Calculated properties

Q: What does B3LYP give for cubanite (CuFe2S3) (Pnma)?
A: The calculated direct gap E_g^dir is 2.23 eV.

Q: What does B3LYP give for CsBi3Se5 (Pnma)?
A: The calculated direct gap E_g^dir is 1.98 eV.